Crystal & Symmetry & Case & Method & Remark & Result & experiment \\
\hline
Na2TlCl3 & Immm & - & r2SCAN+SOC & - & volume per atom 26.2 Å^3/atom & - \\
EuOF & R-3m & - & MACE-MPA-0 (machine-learned potential) & - & lowest zone-centre optic mode frequency (negative when imaginary) 92.94 cm^-1 & - \\
BaSrPt2Ge6 & Amm2 & - & DFT (PBEsol) & - & unit cell dimension a 6.377 Å; b-axis lattice constant 6.416 Å; lattice constant c 10.11 Å; D_calc 8.438 g/cm^3; average nearest-neighbor distance 2.663 Å & - \\
FeCo2Pt & P4/mmm & - & EAM (force field) & - & lowest zone-centre optic mode frequency (negative when imaginary) 146.0 cm^-1 & - \\
ReRhCoSi & F-43m & - & HISS & - & density of states N(E) averaged over approximately EF ± 0.2 eV 0.197 states/eV per atom; DOS spin polarization near EF 99.73 %; Voigt–Reuss–Hill shear modulus 74.70 GPa; modulus of elasticity (Hill average) 203.6 GPa; elastic stiffness constant C11 309.1 GPa; elastic stiffness constant C12 215.7 GPa & - \\
SbNO & P-4 & - & AM05 & - & calculated direct band gap 1.118 eV & - \\
trigonal FeGa2S4 & - & - & r2SCAN+rVV10 & - & lowest zone-centre optic mode frequency (negative when imaginary) 51.21 cm^-1 & - \\
In4P3N & R3m & - & DFT (r2SCAN) & - & density of states N(E) averaged over approximately EF ± 0.2 eV 0.045 states/eV per atom & - \\
AgBGeO4 & I-4 & - & r2SCAN0 & - & calculated direct band gap 5.181 eV & - \\
AgF & P6_3/mmc & (0001)-plane biaxial strain: +2.4%, cell clamped out of plane & hybrid DFT (HSE06) & doubtful: it relaxed to a cell whose proportions differ from the given one's by over 8%; without LO-TO splitting & ω_max(Γ) 300 cm^-1 & - \\
LiFeF4 & Cmmm & - & WC & - & highest spin moment of any atom 4.048 μB & - \\
Ti2VSi3 & Amm2 & - & TPSS & - & density of states N(E) averaged over approximately EF ± 0.2 eV 0.625 states/eV per atom & - \\
La2O & Cmc21 & - & HSE03 & - & calculated band-gap energy 0.00 eV & - \\
RuAsO4 & I4_1md & - & PET-OMat-S (machine-learned potential) & - & elastic stiffness constant C44 110.2 GPa; Hill-averaged Poisson ratio 0.225; vL (polycrystal) 6.778 km s⁻¹; vt (polycrystal) 4.040 km s⁻¹; Debye temperature ΘD from the average sound velocity 606.1 K & - \\
TaVRu2 & P4/mmm & - & DFT (r2SCAN) & - & volume per atom 14.6 Å^3/atom & - \\
CaSc2Te3 & P-3m1 & - & DFT (r2SCAN) & - & density of states N(E) averaged over approximately EF ± 0.2 eV 0.455 states/eV per atom; Drude plasma energy ħω_p averaged over directions 2.924 eV; in-plane Drude plasma frequency 3.472 eV; unscreened plasma frequency along c 1.241 eV; direction-averaged resistivity scaling figure of merit (ρ0λ) 27.90 10⁻¹⁶ Ω m²; bulk resistivity × MFP, basal plane 19.78 10⁻¹⁶ Ω m² & - \\
KLi2Sb & Fm-3m & - & HSE12 & - & elastic stiffness constant C44 8.65 GPa; Hill-averaged Poisson ratio 0.287; vL (polycrystal) 3.805 km s⁻¹; vt (polycrystal) 2.080 km s⁻¹; Debye temperature ΘD from the average sound velocity 242.6 K & - \\
Zr2MoAu & P4/mmm & - & HISS & - & calculated band-gap energy 0.00 eV & - \\
ScPt2In & I-4m2 & - & hybrid DFT (HSE06) & - & density of states N(E) averaged over approximately EF ± 0.2 eV 0.251 states/eV per atom; average electron speed at the Fermi level 8.541 10⁵ m/s & - \\
gamma′-GaSe & - & - & MVS & - & calculated band-gap energy 2.15 eV & GaSe (phase not stated): band gap = 2.0 eV \\
Rb2MoOBr5 & I4mm & - & hybrid DFT (HSE06) & - & calculated band-gap energy 2.46 eV & - \\
Nb3Mo3Pt2 & R32 & - & DFT (r2SCAN) & without LO-TO splitting & ω_max(Γ) 272 cm^-1 & - \\
LaIrAl3 & I4mm & using the LaIrGa3 cell parameters & vdW-DF-C09 & - & calculated band-gap energy 0.00 eV & - \\
Fr2NaBiH2F4 & I4/mmm & - & PET-MAD-S 1.6 (machine-learned potential) & - & volume per atom 20.2 Å^3/atom & - \\
MgTiIrIn & F-43m & - & DFT (r2SCAN) & - & direction-averaged hole mass mh (harmonic mean) 0.683 mₑ; Voigt–Reuss–Hill shear modulus 45.00 GPa; modulus of elasticity (Hill average) 122.6 GPa; elastic stiffness constant C11 172.8 GPa; elastic stiffness constant C12 135.4 GPa & - \\
CH4 & I-43m & at a pressure of 1.5 GPa & r2SCAN+D3(BJ) & doubtful: two programs disagree under rVV10 & volume per atom 7.6 Å^3/atom & - \\
MoCo & P4/mmm & using the MoIr cell parameters & MACE-MPA-0 (machine-learned potential) & without LO-TO splitting & ω_max(Γ) 132 cm^-1 & - \\
AuAg4 & Immm & - & hybrid DFT (HSE06) & - & volume per atom 17.6 Å^3/atom & - \\
CsAcTeSe & R3m & - & SevenNet-l3i5+D3(BJ) (machine-learned potential) & - & elastic stiffness constant C44 12.89 GPa; vt (polycrystal) 1.420 km s⁻¹; Debye temperature ΘD from the average sound velocity 137.2 K & - \\
Cd2SeTe & Pmm2 & - & PET-OMAD-S (machine-learned potential) & - & average κL at 300 K 3.609 W/(m K); average lattice thermal conductivity of the isotopically pure crystal at 300 K 3.663 W/(m K) & - \\
SrAlF6 & Fm-3m & - & hybrid DFT (HSE06) & - & incompressibility 50 GPa & - \\
Hf4GaSnN2 & P-6m2 & - & hybrid DFT (HSE06) & - & calculated band-gap energy 0.00 eV & - \\